ZrNb2N [P4/nmm] / HSE12s / lowest ω_opt(Γ) (< 0 if imaginary): 86.06 cm⁻¹
Cd4ZnS2Se3 [Imm2, no. 44] / r2SCAN+SOC / cell volume per atom: 26.0 A^3/atom